Calculated properties

Compound & Symmetry & Case & Functional & Conduction band minimum below the vacuum level [eV] \\
\hline
ordered Cd$_{0.8}$Hg$_{0.2}$Te & I$\bar{4}$, #82 & (100) facet, thickness t = 5.1 Å & PBEsol & 3.70 \\